With HSE06 (relaxed in HSE06), we obtain for the molecular O2 interstitial defect in a-InGaZnO4 (site beside a cavity, triplet O2 when q = 0, metal-bonded through only one O, O–Zn bond length 2.25 Å) (remark: a learned potential made the glass; not checked against measurements, and a related check on crystals missed; one site in one model) an effective two-electron correlation energy (U_eff) of 0.41 eV.
With DFT-HSE06, we obtain for interstitial carbon near the 4H-SiC(1-100)/SiO2 interface (0.9 Å into the 4H-SiC from interface 1, bonded to 3 C at charge +2, bonded to 3 C + 1 Si at charge -4) (remark: one site in one model; includes a wider rearrangement of the stack; the defect moves or rebonds away from this site; not converged with the cell's size; an unsure charge correction; this method missed its lab check) a U_eff (q = -1) of -1.45 eV, a U_eff (q = -2) of 1.24 eV and a U_eff (q = -3) of 0.43 eV.